{"compound": "tetragonal ThPt₂Si₂", "space_group": "#129", "method": "SCAN", "density of states within about 0.2 eV of the Fermi level [states/eV per atom]": 0.314}
{"compound": "CdCuCl4", "space_group": "I-4", "method": "PBEsol", "net moment [μB per atom]": 0.17}
{"compound": "NbMo3S8", "space_group": "P-6m2", "system": "+1.5% biaxial strain in the (0001) plane", "method": "PBE+D3(BJ)", "energy relative to the unstrained cell [meV/atom]": 5.961, "mean in-plane stress, positive in tension [GPa]": 3.814}
{"compound": "Sc2AlGaO6", "space_group": "Cm", "method": "MACE-MPA-0 (machine-learned potential)", "shear modulus (Hill average) [GPa]": 59.26, "Young's modulus (Hill average) [GPa]": 156.6, "Poisson's ratio (Hill average)": 0.322, "longitudinal speed of sound in a polycrystal [km/s]": 7.375, "transverse speed of sound in a polycrystal [km/s]": 3.782, "elastic Debye temperature [K]": 561.6}
{"compound": "Ag2TaSbO6", "space_group": "R-3", "method": "PBE", "volume [Å³ per atom]": 12.3}
{"compound": "trigonal CuAgInSn", "space_group": "#156", "system": "+3% biaxial (101̄0) strain at constant perpendicular cell length", "method": "LDA", "density of states within about 0.2 eV of the Fermi level [states/eV per atom]": 0.385, "mean Fermi velocity [10⁵ m/s]": 9.469, "energy relative to the unstrained cell [meV/atom]": 17.67, "mean in-plane stress, positive in tension [GPa]": 4.515}
{"compound": "SnSSe", "system": "atomically thin sheet, cell parameters taken from MoSSe", "method": "WC", "density of states within about 0.2 eV of the Fermi level [states/eV per atom]": 0.627}
{"compound": "cubic perovskite YAlO3", "space_group": "Pm-3m", "method": "PBE", "mean electron mass [electron masses]": 0.47}